{"compound": "sodium thioarsenite", "space_group": "P213", "system": "As vacancy", "method": "r²SCAN with HSE06 band edges", "remark": "further charges may be stable", "trap level Et − Ev (+1/−1) [eV]": 1.64, "trap depth Ec − Et (+1/−1) [eV]": 1.79, "trap level Et − Ev (−2/−3) [eV]": 2.54, "trap depth Ec − Et (−2/−3) [eV]": 0.89}
{"compound": "(110)-oriented KZn(HPO4)(H2PO4)·H2O surface", "space_group": "P-1", "system": "outermost layer H (out of HO), subsurface H (out of HO), O (out of HO), K, O (out of HO) and H2PO, from the bulk band edges", "method": "r2SCAN", "ionisation energy [eV]": 5.80}